Calculated properties

formula, space group, case, method, remark, result
Ba2(BO3)Br, #164, O-on-Br antisite defect, r2SCAN with HSE06 band edges, -, emission bandwidth at 300 K for electron capture by a center of charge 0 0.63 eV
rhombohedral yttrium oxide fluoride, #166, N atom occupying an O lattice site, r2SCAN with HSE06 band edges, -, emission bandwidth at 300 K for electron capture by a center of charge 0 0.67 eV
ordered Sn0.25Ge0.75O2, #71, Al atom occupying a Sn lattice site, HSE06, further charges may be stable, emission bandwidth at 300 K for electron capture by a center of charge 0 0.77 eV
InSiTe3, #12, vacancy on the In sublattice, r2SCAN+rVV10 with HSE06 band edges, further charges may be stable, emission linewidth at 300 K for hole capture by the 0 charge state 0.28 eV
Sr3Ga2P4, #15, "Ga-on-P antisite defect, 8f (0.12, 0.32, 0.02)", r2SCAN with HSE06 band edges, -, emission bandwidth at 300 K for electron capture by a center of charge 0 0.33 eV
calcium indium sulfide, #66, Sn atom occupying an In lattice site, r2SCAN with HSE06 band edges, -, emission linewidth at 300 K for hole capture by the 0 charge state 0.51 eV
ordered PbZr0.5Ti0.5O3, #160, Ru interstitial, r2SCAN with HSE06 band edges, further charges may be stable, emission linewidth at 300 K for hole capture by the +1 charge state 0.45 eV
α-trisilicon tetranitride, -, N interstitial, r2SCAN with HSE06 band edges, -, emission bandwidth at 300 K for electron capture by a center of charge +1 0.63 eV
Al4SnSe7, #7, "vacancy on the Al sublattice, site 2a: 0.5 0.07 0.0", r2SCAN+rVV10 with HSE06 band edges, -, emission bandwidth at 300 K for electron capture by a center of charge -2 0.41 eV
RbTi2Br9, #13, Ta atom occupying a Ti lattice site, r2SCAN+rVV10 with HSE06 band edges, -, emission linewidth at 300 K for hole capture by the 0 charge state 0.38 eV
double perovskite La2MgGeO6, -, vacancy on the Ge sublattice, r2SCAN with HSE06 band edges, further charges may be stable, emission bandwidth at 300 K for electron capture by a center of charge -3 0.62 eV
calcia, -, O interstitial, r2SCAN with HSE06 band edges, -, emission linewidth at 300 K for hole capture by the -2 charge state 0.65 eV
zinc-blende aluminium phosphide, -, Co atom occupying an Al lattice site, r2SCAN with HSE06 band edges, -, emission bandwidth at 300 K for electron capture by a center of charge 0 0.30 eV
ZnPtF6, #148, Co atom occupying a Zn lattice site, r2SCAN with HSE06 band edges, further charges may be stable, emission bandwidth at 300 K for electron capture by a center of charge +1 0.40 eV
SrMgF4, Cmc21, "F vacancy, site 4a at 0 0.47 0.39", r2SCAN with HSE06 band edges, -, emission linewidth at 300 K for hole capture by the 0 charge state 0.92 eV
tetragonal magnesium difluoride, -, Zn atom occupying a Mg lattice site, r2SCAN with HSE06 band edges, further charges may be stable, emission bandwidth at 300 K for electron capture by a center of charge +1 0.87 eV
kyanite-type Al2GeO5, -, "Sb atom occupying a Ge lattice site, Wyckoff site 2i, x = 0.21, y = 0.7, z = 0.07", r2SCAN with HSE06 band edges, -, emission linewidth at 300 K for hole capture by the 0 charge state 0.80 eV
beta-Ga2O3, C2/m, interstitial Co, DD-RSH-CAM, further charges may be stable, emission bandwidth at 300 K for electron capture by a center of charge +3 0.77 eV
ordered Ga0.25Al0.75P, #215, P-on-Al antisite defect, r2SCAN with HSE06 band edges, -, emission linewidth at 300 K for hole capture by the +1 charge state 0.28 eV
K3P6N11, P4132, "Si on N's site, site 12d at 0.12 0.2 0.45", r2SCAN with HSE06 band edges, -, emission linewidth at 300 K for hole capture by the -1 charge state 0.61 eV
rutile stannic oxide, #136, Cu interstitial, r2SCAN with HSE06 band edges, -, emission linewidth at 300 K for hole capture by the +1 charge state 0.59 eV
GaAlO3, R32, "N on O's site, site 9e at 0.71 0 0.5", HSE06, further charges may be stable, emission bandwidth at 300 K for electron capture by a center of charge 0 0.78 eV
Y2ZnO4, #12, "Cl atom occupying an O lattice site, Wyckoff site 4i, x = 0.3, y = 0, z = 0.93", r2SCAN with HSE06 band edges, -, emission linewidth at 300 K for hole capture by the -1 charge state 0.60 eV
YAl7N8, #8, Mn atom occupying an Y lattice site, r2SCAN with HSE06 band edges, "Its formation energy is below zero at every Fermi level, so either the crystal takes up this defect in bulk, or a competing phase that would limit it isn't listed", emission linewidth at 300 K for hole capture by the -1 charge state 0.57 eV
zinc-blende ZnS, #216, Ge atom occupying a S lattice site, r2SCAN with HSE06 band edges, -, emission bandwidth at 300 K for electron capture by a center of charge +1 0.40 eV
brannerite-type zinc metavanadate, -, vanadium-on-Zn antisite defect, HSE06, -, emission bandwidth at 300 K for electron capture by a center of charge +2 0.56 eV
fluoborite (Mg3(BO3)F3), -, Cl atom occupying an O lattice site, r2SCAN with HSE06 band edges, -, emission linewidth at 300 K for hole capture by the -1 charge state 1.14 eV
In6MoO12, #148, Mn atom occupying an In lattice site, r2SCAN with HSE06 band edges, further charges may be stable, emission linewidth at 300 K for hole capture by the 0 charge state 0.64 eV
NaZnP, #129, vacancy on the P sublattice, r2SCAN with HSE06 band edges, further charges may be stable, emission linewidth at 300 K for hole capture by the 0 charge state 0.31 eV
Si2(CN2)N2, #41, Ga atom occupying a C lattice site, DD-RSH-CAM, -, emission bandwidth at 300 K for electron capture by a center of charge 0 0.70 eV
BaGa(BO3)F2, P63/m, S on F's site, r2SCAN with HSE06 band edges, further charges may be stable, emission bandwidth at 300 K for electron capture by a center of charge 0 0.66 eV
Sr2TiO3F2, #129, "O-on-F antisite defect, 2c lattice site at (0.25, 0.25, 0.56) in reduced coordinates", r2SCAN with HSE06 band edges, further charges may be stable, emission bandwidth at 300 K for electron capture by a center of charge 0 0.63 eV